Calculated properties

Within HSE06, a neutral H interstitial in Y3Al2 in P4/mbm (30-atom cell) is found to have a density of states within about 0.4 eV of the Fermi level of 0.742 states/eV per atom.
A neutral H interstitial in ScHf3N2 in P-3m1 (36-atom cell) was studied in HSE06, where its density of states within about 0.4 eV of the Fermi level equals 0.491 states/eV per atom.
Within r2SCAN, a neutral Sn vacancy (next to 3 Pd and 6 Pt) in PdPtSn in P31m (27-atom cell) is found to have a density of states within about 0.4 eV of the Fermi level of 0.386 states/eV per atom.
Within HSE06, a Sb dopant on a Sn site (Sb_Sn) in BaPtGaSn2 in I4mm, no. 107 (25% Sb) is found to have a density of states within about 0.4 eV of the Fermi level of 0.279 states/eV per atom.
orthorhombic Cu2GeSe3 was studied in HSE06, where its density of states within about 0.4 eV of the Fermi level equals 0.057 states/eV per atom.
Nb2V3Tl in Amm2, no. 38 was studied in r2SCAN, where its density of states within about 0.4 eV of the Fermi level equals 0.861 states/eV per atom and its energy of mixing from V5Tl and Nb5Tl in the Cmmm structure equals 64.20 meV/atom.
Within HSE06, a neutral Zr-site vacancy (V_Zr) (site 1 of 4) in Zr8Ga4CN3 in P-3m1, no. 164 (48-atom cell) is found to have a density of states within about 0.4 eV of the Fermi level of 0.290 states/eV per atom.
Within r2SCAN, a neutral Mo vacancy in MoGeO4 in I41md (24-atom cell) is found to have a density of states within about 0.4 eV of the Fermi level of 0.061 states/eV per atom, a spin polarisation near the Fermi level of 45.23 %, a net spin moment of the cell of 2 μB and a largest spin moment on one atom of 0.617 μB.